Computed values

Ta2C in No. 164, substitutional antimony impurity at the carbon site / DFT-r2SCAN / partial charge on antimony from Bader analysis -0.81 e / μ(Sb) 0 μ_B / relaxation volume 21.8 Å3 / minimum Sb-Ta distance 2.50 angstrom / minimum Sb-C distance 3.15 angstrom